Simulation summary

crystal	space group	system	functional	result
InSH	P-6m2, no. 187	on the lattice of ScSH	DFT (LDA)	average DOS within approximately ±0.2 eV of the Fermi level 0.295 states/eV per atom; mean Fermi speed 5.716 10⁵ m/s
AgBrCl	P2₁/m, no. 11	-1% uniaxial strain along [010]	r2SCAN+D3(BJ)	average DOS within approximately ±0.2 eV of the Fermi level 0.721 states/eV per atom; strain energy 0.366 meV/atom; uniaxial stress (tension positive) -0.464 GPa
TiFeCoSi	F-43m, no. 216	-	vdW-DF	average DOS within approximately ±0.2 eV of the Fermi level 0.494 states/eV per atom; mean Fermi speed 2.214 10⁵ m/s; spin polarisation of the electronic states near the Fermi level 98.73 %; largest on-site spin moment 0.591 μB
ordered Zr₂.₅Ti₀.₅Sn	I4/mmm, no. 139	+3% shear strain between [001] and [110]	DFT (r2SCAN)	average DOS within approximately ±0.2 eV of the Fermi level 1.122 states/eV per atom; strain energy 4.876 meV/atom; σ_shear 2.385 GPa
PtPd₂Cu	P4/mmm, no. 123	-	DFT (PBEsol)	average DOS within approximately ±0.2 eV of the Fermi level 0.944 states/eV per atom; mean Fermi speed 3.955 10⁵ m/s; Hill shear modulus 66.41 GPa; Hill-averaged Young's modulus 180.7 GPa; C11 268.4 GPa; C12 177.5 GPa
Tl₂HgTe₂	P2₁/m, no. 11	-	DFT (PBEsol)	average DOS within approximately ±0.2 eV of the Fermi level 0.441 states/eV per atom
TaNbSiC₃	P3m1, no. 156	-	PBEsol+SOC	average DOS within approximately ±0.2 eV of the Fermi level 0.491 states/eV per atom
ordered YSb₀.₂P₀.₈	Immm, no. 71	-	DFT (r2SCAN)	average DOS within approximately ±0.2 eV of the Fermi level 0.097 states/eV per atom